Computed values

CaB3O3(OH)5·H2O in P-1, #2 by r2SCAN+SOC -> SOC-induced valence-band spin splitting 0.00 meV, valence-band spin-splitting coefficient α 0.00 eV Å, magnitude of the conduction-band spin splitting 0.00 meV, coefficient α of the linear-in-k spin splitting in the conduction band 0.00 eV Å
full-Heusler Ni2MnAl by r2SCAN+SOC -> μ₀M_spin 1.18 T
SrMg4Pt in Pmma by r²SCAN -> unscreened Drude plasma energy 4.39 eV, minimum unscreened plasma energy over polarizations 3.49 eV, lowest-energy plasmon 9.32 eV, negative of the ratio of the real to the imaginary part of the permittivity at 633 nm 0.85, percentage of solar radiation absorbed by an opaque slab 28 %, T_vis of a 10 nm film 34 %
La2GaSi3 in Imm2 by r²SCAN -> avg. Bader charge (La) 1.42 e, avg. Bader charge (Ga) -0.52 e, avg. Bader charge (Si) -0.77 e
C10H10F2S2 in P-1, #2 by r2SCAN+SOC -> r2SCAN band gap with spin-orbit coupling 3.34 eV
NiPdTe in Pnma, #62 by r²SCAN -> ε1 at 633 nm -4.5, imaginary permittivity ε″ at 633 nm 16
CH4N8O4 in Pc, #7 by r2SCAN+rVV10 -> density of states effective mass for electrons 7.0 m_0, effective DOS Nc (T = 300 K) 4.6e+20 per cm³, energy separation between the two lowest conduction bands 0.00 eV, valence-band hole effective mass 15 m_0, DOS effective mass m*_DOS (holes) 12 m_0, effective valence band density of states (300 K) 1e+21 per cm³
NaVO(AsO4) in P2_1/c, #14 by r2SCAN+U -> V–O nearest-neighbor distance 1.65 Å, As–O nearest-neighbor distance 1.69 Å, Na–O nearest-neighbor distance 2.34 Å
Ni2Se3O8 in C2/c, #15 by r2SCAN+U -> E(VB) − E(VB−1) in the spin channel of the valence-band maximum 0.00 eV
ScPt5Sb in P4/mmm, #123 by r²SCAN -> Pt–Sb nearest-neighbor distance 2.69 Å, smallest platinum–platinum separation d_min 2.81 Å, Sc–Pt nearest-neighbor distance 2.81 Å
titanium(IV) fluoride in P-1, #2 by HSE -> calculated direct band gap 7.37 eV, calculated Eg^SOC 7.35 eV
Ti5Fe6Al in Immm, #71 by r²SCAN (remark: metallic, and in good metals electrons carry most of the heat) -> Pugh's ductility index (B/G) 1.76, longitudinal wave velocity 7.37 km s⁻¹, transverse sound velocity 4.19 km s⁻¹, average sound velocity 4.66 km s⁻¹, TD 598 K, amorphous limit of the lattice thermal conductivity 1.6 W/m-K